Within r2SCAN+rVV10 with HSE06 band edges, the GdTaO4(001) [P2/c]/YScO3(100) [Pnma] heterointerface (remark: 4f levels left out) is found to have a hole barrier from the film into the substrate of -0.77 eV and an electron barrier from the substrate into the film of -1.47 eV.